| Formula | Space group | Method | Result |
|---|---|---|---|
| Ca<sub>4</sub>H<sub>14</sub>Mg<sub>3</sub> | P-62m | DFT-r2SCAN | 11 component of the elastic stiffness tensor in Voigt notation 93.3 GPa; 12 component of the elastic stiffness tensor in Voigt notation 24.3 GPa; 13 component of the elastic stiffness tensor in Voigt notation 32.2 GPa; 33 component of the elastic stiffness tensor in Voigt notation 86.8 GPa; 44 component of the elastic stiffness tensor in Voigt notation 40.6 GPa |
| CrO<sub>7</sub>P<sub>2</sub> | P2<sub>1</sub> | r2SCAN+U and HSE06 | 46 component of the elastic stiffness tensor in Voigt notation -22.0 GPa |
| Cr<sub>2</sub>GeMnSe<sub>6</sub> | R3 | r2SCAN+U and HSE06 | 11 component of the elastic stiffness tensor in Voigt notation 123 GPa; 12 component of the elastic stiffness tensor in Voigt notation 49.1 GPa; 13 component of the elastic stiffness tensor in Voigt notation 49.1 GPa; 33 component of the elastic stiffness tensor in Voigt notation 113 GPa; 44 component of the elastic stiffness tensor in Voigt notation 42.5 GPa; 14 component of the elastic stiffness tensor in Voigt notation -5.0 GPa |
| LiP<sub>5</sub> | Pna2<sub>1</sub> | DFT-r2SCAN | 11 component of the elastic stiffness tensor in Voigt notation 85.5 GPa; 12 component of the elastic stiffness tensor in Voigt notation 19.8 GPa; 13 component of the elastic stiffness tensor in Voigt notation 16.6 GPa; 22 component of the elastic stiffness tensor in Voigt notation 56.1 GPa; 23 component of the elastic stiffness tensor in Voigt notation 9.5 GPa; 33 component of the elastic stiffness tensor in Voigt notation 144 GPa |
| half-Heusler HfPtSn | - | DFT-r2SCAN | 11 component of the elastic stiffness tensor in Voigt notation 236 GPa; 12 component of the elastic stiffness tensor in Voigt notation 113 GPa; 44 component of the elastic stiffness tensor in Voigt notation 83.1 GPa |
| AlCrLa<sub>3</sub>S<sub>7</sub> | P2<sub>1</sub> | r2SCAN and PBEsol+U | 46 component of the elastic stiffness tensor in Voigt notation 0.2 GPa |
| OS<sub>3</sub>Zn<sub>4</sub> | P-43m | DFT-r2SCAN | 11 component of the elastic stiffness tensor in Voigt notation 121 GPa; 12 component of the elastic stiffness tensor in Voigt notation 76.5 GPa; 44 component of the elastic stiffness tensor in Voigt notation 50.7 GPa |
| BeCN<sub>2</sub> | Cm | r2SCAN+rVV10 and r2SCAN | 46 component of the elastic stiffness tensor in Voigt notation -67.1 GPa |